r²SCAN on HSE06 geometries gives an Os<sub>Ga</sub> center in zincblende gallium phosphide in F-43m (charge 0, spin 1/2, about C3v symmetry, nucleus: Os with 4 P at 2.27 to 2.30 Å, part of the defect and with the most spin) (remark: transition-metal guests' couplings missed their lab check; the orbital term is left out, and may be large; the isotropic part lacks core polarization; in a test radical the isotropic part was over 25% off the all-electron value) a b(¹⁸⁹Os) (with A∥ = a + 2b) of 81.5 MHz.